DFT results

## C-doped monoclinic HfO2 (P21/c) with 12.5% of cation sites substituted, zero pressure, one Hf28C4O64 SQS
r2SCAN meta-GGA results
remark: not checked against measurements
mean high-frequency relative permittivity: 4.24

## monoclinic Hf0.5Zr0.5O2 of space group P21/c doped with Gd (6.25% of cation sites) and Ga (6.25% of cation sites), compensated by vacancies on 3.12% of O sites, zero pressure, one Hf14Zr14Gd2Ga2O62 SQS
DFT (PBEsol) results
remark: not checked against measurements
mean high-frequency relative permittivity: 4.99

## monoclinic ZrO2 of space group P21/c doped with Y (6.25% of cation sites) and Si (3.12% of cation sites), compensated by vacancies on 1.56% of O sites, zero pressure, one Zr29Y2SiO63 SQS
r2SCAN+rVV10 results
remark: not checked against measurements
mean high-frequency relative permittivity: 4.71

## tetragonal ZrO2:Ce (P42/nmc, Ce at 12.5% of cations), +2% biaxial strain relative to the polar phase's (001) plane, lowest-energy orientation for this phase, one Zr28Ce4O64 SQS cell
r2SCAN+rVV10 results
remark: not checked against measurements; the tetragonal cell is distorted, and is tetragonal only on average
mean high-frequency relative permittivity: 5.08

## Si-doped monoclinic HfO2 (P21/c) with 18.8% of cation sites substituted, zero pressure, one Hf26Si6O64 SQS
r2SCAN+rVV10 results
remark: not checked against measurements; the monoclinic phase is strongly distorted
mean high-frequency relative permittivity: 4.38

## charge-compensated Y/Ge co-doped polar orthorhombic ZrO2 (Pca2_1) with Y on 6.25% and Ge on 3.12% of cation sites and vacancies on 1.56% of O sites, zero pressure, one Zr29Y2GeO63 SQS
r2SCAN+rVV10 results
remark: not checked against measurements
mean high-frequency relative permittivity: 4.94

## tetragonal Hf0.5Zr0.5O2:Si (P42/nmc, Si at 6.25% of cations), -2% biaxial strain relative to the polar phase's (001) plane, lowest-energy orientation for this phase, one Hf15Zr15Si2O64 SQS cell
r2SCAN meta-GGA results
remark: not checked against measurements; the tetragonal cell is distorted, and is tetragonal only on average
mean high-frequency relative permittivity: 4.74

## Zr-doped polar orthorhombic (Pca2_1) HfO2 with Zr on 75% of cation sites, the dopants filling adjacent cation planes normal to the polar phase's c axis in turn, Zr24Hf8O64 supercell, cell shape and volume relaxed to zero stress
HSE06 hybrid DFT results
remark: not checked against measurements
mean high-frequency relative permittivity: 4.62

## polar orthorhombic (Pca21) HfO2 with Zr on 25% of the cation sites, with the dopants filling adjacent cation planes in turn, normal to the polar phase's b axis, stress-free, Hf24Zr8O64 cell
r2SCAN meta-GGA results
remark: not checked against measurements
mean high-frequency relative permittivity: 4.79

## P42/nmc tetragonal HfO2, Sc on 6.25% of cation sites, compensating O vacancies on 1.56% of O sites, +2% biaxial strain relative to the polar phase's (111) plane, lowest-energy orientation for this phase, one Hf30Sc2O63 SQS cell
DFT-LDA results
remark: not checked against measurements; the tetragonal cell is distorted, and is tetragonal only on average
mean high-frequency relative permittivity: 5.10

## monoclinic Hf0.5Zr0.5O2 of space group P21/c doped with La at a 3.12% cation-site fraction and F at a 1.56% anion-site fraction, zero pressure, one Zr16Hf15LaO63F SQS
DFT (PBEsol) results
remark: not checked against measurements
mean high-frequency relative permittivity: 5.10

## charge-compensated Gd/Ce co-doped polar orthorhombic HfO2 (Pca2_1) with Gd on 6.25% and Ce on 3.12% of cation sites and vacancies on 1.56% of O sites, zero pressure, one Hf29Gd2CeO63 SQS
HSE06 hybrid DFT results
remark: not checked against measurements
mean high-frequency relative permittivity: 4.41

## C-doped monoclinic ZrO2 (P21/c) with 3.12% of cation sites substituted, zero pressure, one Zr31CO64 SQS
r2SCAN+rVV10 results
remark: not checked against measurements
mean high-frequency relative permittivity: 4.79

## tetragonal (P42/nmc) ZrO2 with Ga on 3.12% of the cation sites and Nb on 3.12% of the cation sites, stress-free, one quasi-random Zr30GaNbO64 cell
DFT (PBEsol) results
remark: not checked against measurements
mean high-frequency relative permittivity: 5.59

## P42/nmc tetragonal ZrO2, Bi on 12.5% of cation sites, compensating O vacancies on 3.12% of O sites, zero pressure, one Zr28Bi4O62 SQS
r2SCAN+rVV10 results
remark: not checked against measurements; the tetragonal cell is distorted, and is tetragonal only on average
mean high-frequency relative permittivity: 5.28

## tetragonal polymorph of HfO2 (P42/nmc) with 9.38% of its cation sites taken by La and 9.38% by P, zero pressure, one Hf26La3P3O64 SQS
DFT-LDA results
remark: not checked against measurements; the tetragonal cell is distorted, and is tetragonal only on average
mean high-frequency relative permittivity: 4.92

## P42/nmc tetragonal Hf0.5Zr0.5O2, Sr on 3.12% of cation sites, compensating O vacancies on 1.56% of O sites, 0% biaxial strain relative to the polar phase's (001) plane, lowest-energy orientation for this phase, one Zr16Hf15SrO63 SQS cell
DFT (PBEsol) results
remark: not checked against measurements; the tetragonal cell is distorted, and is tetragonal only on average
mean high-frequency relative permittivity: 5.26

## tetragonal (P42/nmc) HfO2 with N on 3.12% of the anion sites and F on 3.12% of the anion sites, Hf32O60N2F2 supercell, cell shape and volume relaxed to zero stress
DFT (PBEsol) results
remark: not checked against measurements; the tetragonal cell is distorted, and is tetragonal only on average
mean high-frequency relative permittivity: 5.15

## tetragonal (P42/nmc) ZrO2 with Ba on 6.25% of the cation sites and compensating vacancies on 3.12% of the O sites, clamped to the polar phase's (111) plane at -2% biaxial strain, in its own lowest orientation, one quasi-random Zr30Ba2O62 cell
DFT (PBEsol) results
remark: not checked against measurements; the tetragonal cell is distorted, and is tetragonal only on average
mean high-frequency relative permittivity: 5.44

## P42/nmc tetragonal Hf0.5Zr0.5O2, La on 6.25% of cation sites, compensating O vacancies on 1.56% of O sites, zero pressure, one Hf15Zr15La2O63 SQS
r2SCAN+rVV10 results
remark: not checked against measurements; the tetragonal cell is distorted, and is tetragonal only on average; the atoms moved further after the cell was relaxed, which leaves some stress
mean high-frequency relative permittivity: 4.88

## tetragonal polymorph of ZrO2 (P42/nmc) with 6.25% of its cation sites taken by La and 6.25% by Nb, zero pressure, one Zr28La2Nb2O64 SQS
HSE06 hybrid DFT results
remark: not checked against measurements
mean high-frequency relative permittivity: 4.74

## tetragonal polymorph of ZrO2 (P42/nmc) with 6.25% of its cation sites taken by Gd and 6.25% by Nb, zero pressure, one Zr28Gd2Nb2O64 SQS
DFT (PBEsol) results
remark: not checked against measurements
mean high-frequency relative permittivity: 5.60

## P42/nmc tetragonal ZrO2, Er on 6.25% of cation sites, compensating O vacancies on 1.56% of O sites, +2% biaxial strain relative to the polar phase's (111) plane, lowest-energy orientation for this phase, one Zr30Er2O63 SQS cell
DFT (PBEsol) results
remark: not checked against measurements; the tetragonal cell is distorted, and is tetragonal only on average
mean high-frequency relative permittivity: 5.41

## Pca2₁ ZrO2 with Ge on 6.25% of cation sites, the dopants filling neighbouring cation planes one after another along b, Zr30Ge2O64 supercell, cell shape and volume relaxed to zero stress
r2SCAN meta-GGA results
remark: not checked against measurements; the polar phase is strongly distorted; the cell is held, and may deform if free
mean high-frequency relative permittivity: 4.96